DFT results

| Formula | Case | Functional | Remark | Core-level Zr 3d5/2 binding energy (from the vacuum level of the adsorbate-free surface, calibrated to one measured line) [eV] |
|---|---|---|---|---|
| hydroxylated monoclinic ZrO2(-111), with 4.5 bridging OH per nm² | surface Zr atom (bonded to 6 O, and to O of the adsorbate; 1.7 Å below the adsorbate-free surface's top heavy atom) beside reacted BuPO3H2 (split into C4H10O3P (on Zr) and H (on O)), coverage 0.75 per nm² | r2SCAN ΔSCF on r2SCAN+rVV10 geometries | its lab check passed, but had no case like this; its calibration, in a metal, may not carry over; other products may be lower; less sure for a transition metal in a compound | 186.21 |